Simulation summary

When a surface Ru atom (bonded to 9 Ru, and to Br of the adsorbate; level with the adsorbate-free surface's top heavy atom; one of 9 alike) beside reacted SiBr4 (split into BrSi (on Ru) and 3 × Br (on Ru)) on pristine Ru(0001) (adsorbed at an areal density of 0.99/nm²) is calculated with r2SCAN ΔSCF on r2SCAN+rVV10 geometries (remark: its lab check passed, but had no case like this; other products may be lower), the core-level Ru 3d5/2 binding energy (from the Fermi level, calibrated to one measured line) is 279.74 eV, the core-level Ru 3d5/2 binding-energy shift (relative to the substrate's own line) is -0.26 eV, the initial-state part of the Ru 3d5/2 shift (relative to the substrate's own line) is -0.21 eV and the final-state (screening) part of the Ru 3d5/2 shift (relative to the substrate's own line) is -0.05 eV.